Calculated properties

At the r²SCAN+rVV10 level, RuVO₂F₆ (No. 38) shows a calculated isolated monolayer bandgap of 1.25 eV.

According to vdW-DF3-opt2, Sr6Pb12(OH)4S15Br2 (C2/m) has a calculated isolated monolayer bandgap of 0.95 eV.

At the vdW-DF3-opt2 level, Tl₂Ge₅S₆ (No. 14) shows a calculated isolated monolayer bandgap of 1.08 eV.

At the r²SCAN+rVV10 level, Nb4Mo10P7S14 (P321) shows a calculated isolated monolayer bandgap of 0.00 eV.

According to optB86b-vdW, PbBi₂O₄ (No. 4) has a calculated isolated monolayer bandgap of 1.66 eV.

At the optB86b-vdW level, Cs₂La₂AsS₂ (No. 166) shows a calculated isolated monolayer bandgap of 0.00 eV.